First-principles data

HSE predicts that the point defect V_Zr⁰ (site 1 of 3) in Zr2S3 (P-31c) (40-atom simulation cell, S-rich chemical potentials) (remark: doubtful: it includes the strain energy of another functional's geometry) has a formation energy E_f of -1.54 eV. GGA-PBEsol gives the point defect N_i⁰ in VMnGaC (P-3m1) (32-atom supercell, elemental reference states) a formation energy E_f of 1.11 eV. SevenNet-0 (machine-learned potential) gives the point defect Bi_Ba⁰ in Ba4BiP (P4/mmm) (24-atom supercell, elemental reference states) a formation energy E_f of 0.31 eV. r2SCAN+D3(BJ) predicts that a neutral S vacancy (site 6 of 10) in NbW4S10 (Cm) (30-atom cell, from the pure elements) has a formation energy E_f of 3.44 eV. r²SCAN predicts that the point defect V_Sn⁰ (site 3 of 3) in Ag6Sn5 (C2/c) (44-atom simulation cell, Sn-rich chemical potentials) has a formation energy E_f of 0.70 eV. rev-vdW-DF2 gives the point defect V_Ni⁰ in Pd3NiSi4 (Pm) (32-atom supercell, elemental reference states) (remark: doubtful: it includes the strain energy of another functional's geometry) a formation energy E_f of 1.75 eV. HSE gives the point defect C_N⁰ (site 3 of 3) in Ti4V2C3N3 (P3m1) (48-atom supercell, elemental reference states) (remark: doubtful: it includes the strain energy of another functional's geometry) a formation energy E_f of 1.08 eV. GGA-PBEsol predicts that a neutral Zr-on-Sb antisite in Zr10AlSnSb4 (C2) (32-atom cell, from the pure elements) has a formation energy E_f of 2.85 eV. PET-MAD-S 1.6 (machine-learned potential) gives the point defect V_Ag⁰ in PtAgF6 (P-31c) (48-atom supercell, elemental reference states) a formation energy E_f of 3.24 eV. GGA-PBEsol predicts that the point defect V_O⁰ (site 1 of 2) in FeZnSn2O6 (R3) (40-atom supercell, elemental reference states) has a formation energy E_f of 3.69 eV. r2SCAN+D3(BJ) gives the point defect Ga_As⁰ (site 1 of 2) in Ga6NP3As2 (Pm) (24-atom supercell, elemental reference states) (remark: doubtful) a formation energy E_f of 1.95 eV. TPSS predicts that the point defect Si_Ge⁰ (next to 3 Si and 1 Sn) in SnSi2Ge3 (P63mc) (36-atom supercell, elemental reference states) (remark: doubtful: it includes the strain energy of another functional's geometry) has a formation energy E_f of 0.06 eV. PET-MAD-S 1.6+D3(BJ) (machine-learned potential) predicts that the point defect V_Pt⁰ (site 1 of 3) in Pt3SnSeS7 (Cm) (24-atom supercell, elemental reference states) has a formation energy E_f of 4.02 eV. optB88-vdW gives the point defect V_Se⁰ (site 1 of 3) in TaW3S5Se3 (P1) (24-atom supercell, elemental reference states) (remark: doubtful: it includes the strain energy of another functional's geometry) a formation energy E_f of 2.96 eV. HSE gives a neutral Si vacancy (site 3 of 5) in Si5C (P2/m) (24-atom cell, Si-rich) (remark: doubtful: it includes the strain energy of another functional's geometry) a formation energy E_f of 1.67 eV. LDA gives a neutral N vacancy (site 1 of 3) in Ga6Al2N3As5 (P1) (32-atom cell, from the pure elements) (remark: doubtful: it includes the strain energy of another functional's geometry) a formation energy E_f of 1.87 eV. PET-OMat-S (machine-learned potential) predicts that the point defect V_Si⁰ (5-fold site) in ZrPd2Si2 (Cmc21) (30-atom supercell, elemental reference states) has a formation energy E_f of 1.79 eV. r2SCAN+SOC predicts that a neutral P vacancy in CaPt3P (I4mm) (25-atom cell, from the pure elements) (remark: doubtful: it includes the strain energy of another functional's geometry) has a formation energy E_f of 2.70 eV. r2SCAN+rVV10 predicts that the point defect V_Cs⁰ in CsCu3S2 (P-3m1) (36-atom supercell, elemental reference states) has a formation energy E_f of 3.72 eV. SevenNet-l3i5 (machine-learned potential) predicts that a neutral Al vacancy (site 3 of 4) in WMoPtAl9 (P312) (36-atom cell, from the pure elements) has a formation energy E_f of 1.43 eV. GGA-PBEsol predicts that the point defect Al_i⁰ in InGa5Al2N8 (P3m1) (48-atom supercell, elemental reference states) has a formation energy E_f of 5.00 eV. PET-OMat-S (machine-learned potential) gives the point defect B_Fe⁰ (next to 4 B, 1 Co, 3 Fe and 7 Ni) in Fe4CoNi3B4 (Amm2) (36-atom supercell, elemental reference states) a formation energy E_f of 1.57 eV. r²SCAN gives a neutral Zn-on-Cd antisite (site 1 of 2) in Mg3Cd2Zn3O8 (P3m1) (64-atom cell, from the pure elements) a formation energy E_f of -1.14 eV. SevenNet-0 (machine-learned potential) predicts that the point defect He_i⁰ in LiBa3Nb2O9 (P-3m1) (30-atom supercell, elemental reference states) (remark: doubtful: the cells may differ in a second way, such as a distortion that only some of them made, so their differences needn't come from the stated change) has a formation energy E_f of 0.11 eV. PET-OMAD-S (machine-learned potential) predicts that the point defect Y_i⁰ in YCu4Ga (Cmmm) (36-atom supercell, elemental reference states) has a formation energy E_f of 2.11 eV. HSE gives the point defect I_Au⁰ in Ba2AuO2I (R-3m) (24-atom supercell, elemental reference states) (remark: doubtful: it includes the strain energy of another functional's geometry) a formation energy E_f of -0.27 eV. GGA-PBEsol gives a neutral vanadium antisite on the Ti site (site 2 of 3) in Ti3VSi2Ge2 (Pmmm) (32-atom supercell, elemental reference states) a formation energy E_f of 0.64 eV. SevenNet-0 (machine-learned potential) gives a neutral S vacancy in LaYPS (R3m) (52-atom cell, from the pure elements) a formation energy E_f of 4.67 eV. SCAN+rVV10 gives the point defect V_Ti⁰ (site 2 of 2) in HfTi2SiO8 (Imm2) (48-atom supercell, elemental reference states) (remark: doubtful: it includes the strain energy of another functional's geometry) a formation energy E_f of 15.05 eV. GGA-PBEsol gives the point defect V_Nb⁰ in Hf2ZrNbN4 (Pmm2) (32-atom supercell, elemental reference states) a formation energy E_f of 1.32 eV. r²SCAN predicts that the point defect V_Pd⁰ (site 2 of 2) in PtPd4Cu3 (Pmma) (32-atom supercell, elemental reference states) has a formation energy E_f of 1.42 eV. HSE predicts that the point defect V_Ba⁰ in Ba4GeP (P4/mmm) (24-atom supercell, elemental reference states) (remark: doubtful: it includes the strain energy of another functional's geometry) has a formation energy E_f of 0.96 eV.